Formula	Case	Theory	Remark	Result
gas-phase addition of CH<sub>4</sub> to rhodium mono(acetylacetonate) affording RhH(acac)(CH<sub>3</sub>)	acac: acetylacetonate	CCSD(T)//ωB97X-D3(BJ)	the same calculation in ωB97M-V missed its lab check on transition metals' reaction enthalpies; a ground state's spin is unsure	Δ<sub>r</sub>H(298 K) -53.9 kJ/mol
gas-phase ion-pair formation e⁻ + GaMe(nBu) → GaMe⁺ + nBu⁻ + e⁻	-	B2GP-PLYP-D3(BJ)//ωB97X-D3(BJ)	not checked against measurements	thermochemical threshold at 0 K 9.12 eV
the reaction Al(CH3)3Cl* → Al(CH3)2Cl* + CH3* on Mo(111)	-	rev-vdW-DF2	this method missed its lab check	activation barrier relative to the adsorbed reactant 0.04 eV
p(2×2) asymmetric-dimer reconstruction of clean Si(100)	Cl atom (bonded to Si; one of 2 alike) of intact adsorbed SiCl2, adsorption density 0.85 nm⁻²	PBEsol ΔSCF on r2SCAN+rVV10 geometries	not checked against measurements; at best metastable, as a reacted form is lower	chemical shift ΔE<sub>b</sub> of the chlorine 2p3/2 binding energy relative to chlorine bonded to silicon in SiCl<sub>2</sub> vapour -1.81 eV
formation of cyclo[CH<sub>2</sub>CH<sub>2</sub>CHCHCH]* and H* from cyclo[CH<sub>2</sub>CH<sub>2</sub>CH<sub>2</sub>CHCH]* on the Ir(211) facet	-	rev-vdW-DF2	-	r(C···H) of the scissile bond in the transition structure 1.47 Å; TS imaginary mode frequency with a frozen slab (absolute value) 727 cm^-1; net charge on the adsorbate at the saddle point (Bader partitioning) 0.03 e; ZPE correction to the forward barrier -0.10 eV
the reaction CCHCHO* → CCHCO* + H* on Ru(0001)	-	harmonic transition-state theory on r2SCAN+rVV10//rev-vdW-DF2	the same calculation in rev-vdW-DF2 missed its lab check on barriers	log10 k<sub>fwd</sub> (s⁻¹) at 200 °C 11.0; log10 k<sub>fwd</sub> (s⁻¹) at 300 °C 11.3; log10 k<sub>fwd</sub> (s⁻¹) at 400 °C 11.5; log10 k<sub>b</sub> (s⁻¹ per site, unit coverages) at 300 °C 8.2
CH<sub>3</sub>C(C)OH/Rh(111) adsorption system	-	rev-vdW-DF2	this method missed its lab check	formation energy referenced to gas-phase CH<sub>4</sub>, H<sub>2</sub>O and H<sub>2</sub> 2.34 eV
the gas-phase abstraction Ir(MeCp)(chd) + CH3 → Ir(cyclo[C(CH2)CHCHCHCH])(chd) + CH4	chd: 1,3-cyclohexadiene	transition-state theory with Eckart tunneling on ωB97M-V//ωB97X-D3(BJ)	not checked against measurements	log10(k<sub>∞</sub>/cm³ molecule⁻¹ s⁻¹) at 100 °C -19.3; log10(k<sub>∞</sub>/cm³ molecule⁻¹ s⁻¹) at 200 °C -18.3; log10(k<sub>∞</sub>/cm³ molecule⁻¹ s⁻¹) at 300 °C -17.5; log10(k<sub>∞</sub>/cm³ molecule⁻¹ s⁻¹) at 400 °C -16.9
gaseous GaF3(OMe2)	name: (dimethyl ether)trifluorogallium	ωB97X-D3(BJ)	-	net atomic charge of gallium in the Hirshfeld scheme 0.63 e; Hirshfeld charge q(F) per atom -0.33 e; Hirshfeld charge on the dimethyl ether ligand 0.33 e
polar o-phase (Pca21) Hf<sub>0.5</sub>Zr<sub>0.5</sub>O<sub>2</sub> (111) film with 5 layers of metal ions and vacuum on both sides	polarization along c, alternating Hf and Zr planes, 2 F⁻ adsorbed on the positive surface and as many O replaced by F on the negative surface per 45 Å² cell	r2SCAN+rVV10	not checked against measurements; it may have no barrier to the lower form; only metastable	mean bond distance from O to its 3 nearest-neighbor cations at the surface the polarization points away from 2.15 Å; average Bader charge of 3-fold cation-coordinated oxygen at the negatively polarized surface -1.33 e; mean bond distance from O to its 4 nearest-neighbor cations at the surface the polarization points away from 2.18 Å; average Bader charge of 4-fold cation-coordinated oxygen at the negatively polarized surface -1.33 e
interstitial O in amorphous In-Ga-Zn-O with an In:Ga:Zn atomic ratio of 3:2:1	peroxide site, distances for charge 0: r(In–O_a) = 2.10, 2.12 Å, r(Zn–O_b) = 2.18 Å, r(In–O_b) = 2.21 Å	r²SCAN	a learned potential made the glass; not checked against measurements, and a related check on crystals missed; the RPA puts such levels lower in energy; one site in one model	trap depth E<sub>c</sub> − E<sub>t</sub> (-2/0) 0.77 eV
rock salt AlN with Ca on 16.7% of the cation sites and Si on 16.7% of the cation sites	stress-free, one quasi-random Al32Ca8Si8N48 cell	HSE06 on r2SCAN+rVV10 geometries	the same calculation in r2SCAN+rVV10 missed its lab check	energy difference from the wurtzite phase, E − E<sub>wurtzite</sub> 418.7 meV per formula unit
wurtzite-type Al<sub>0.75</sub>Sc<sub>0.25</sub>N with lanthanum substituted on 8.33% of the cation sites	(0001) growth plane, 0% biaxial strain, disorder represented by a single quasi-random Al<sub>32</sub>Sc<sub>12</sub>La<sub>4</sub>N<sub>48</sub> supercell	r2SCAN+rVV10	not checked against measurements	v<sub>L</sub> along c at constant D 8.48 km/s
the aqueous cleavage of the Ge-O bond of Ge(OH)2F-OGe(OH)3 (a cluster model of GeO2) by HF2⁻	3 further explicit waters, etchant at 1 mol/L, associative path	r2SCAN-D4/SMD//B3LYP-D4	this method missed its lab check; in ωB97M-V/SMD it lies below a neighboring minimum, so is no barrier from that side	G<sub>rel</sub> of the 3rd TS (H transfer, T = 25 °C, zero at separated reactants) -37.1 kJ/mol
O vacancy near the SiO<sub>2</sub>/polar-GaN interfaces	a-SiO<sub>2</sub>/GaN(000-1) N-face, interface 2, 1.4 Å into the a-SiO<sub>2</sub>, site bonded to 2 Si	r²SCAN	one site in one model; one charge is only metastable; includes a wider rearrangement of the stack; not converged with the cell's size; the same calculation in HSE06 missed its lab check	(+2/+1) charge transition level above the VBM of GaN 3.08 eV
the reaction SiHF2* → SiF2* + H* on Si-terminated PtSi(011) (axes b < a < c)	-	optB88-vdW//rev-vdW-DF2	the same calculation in rev-vdW-DF2 missed its lab check	activation barrier relative to the adsorbed reactant 0.51 eV